Crystal & Case & Theory & Remark & Result \\
\hline
(2×1) Si(100) with Cl on every dimer atom, one each & etch step (*Ge)2(*SiCl)SiCl + Cl2(g) → (*Ge)2SiCl2 + *SiCl2 (Cl2 breaking the Si-Si dimer bond; Ge in place of two of the site's Si neighbours), 1.18 nm² cell & r2SCAN+rVV10 & - & length of the new Si-Cl bond in the product (shorter of two) 2.11 Å; length of the new Si-Cl bond in the product (longer of two) 2.12 Å \\
α-quartz SiO2(0001) with 9.7 geminal silanols per nm² & etch step (*O)2SiF2 + Cl2(g) → (*O)SiClF2 + *OCl (Cl2 breaking the Si-O back bond), 1.44 nm² cell & r2SCAN+rVV10 & a ligand bridges two atoms, which the equation doesn't show & equilibrium length of the product's new Si-Cl bond 2.11 Å; equilibrium length of the product's new O-Cl bond 1.68 Å \\
H-terminated Si0.5Ge0.5(100)-(2×1) (one H per dimer atom) & reaction Si-H* + BCl3 → Si-Cl* + BHCl2, 1.22 nm² cell & r2SCAN+rVV10 & one random arrangement of the alloy & final-state (FS) bond length of the new Si–Cl bond 2.08 Å \\
β-Si3N4(0001) terminated with 6.0 NH2/nm² and 6.0 NH/nm² & etch step (*N)2SiF2 + HCl(g) → (*N)SiClF2 + *NH (HCl breaking the Si-N back bond; once the site has reacted with 1 HF; the site also has a dative bond to *NH2), 1.50 nm² cell & r2SCAN+rVV10 & - & d_Si-Cl (new bond, product) 2.47 Å; d_N-H (new bond, product) 1.02 Å \\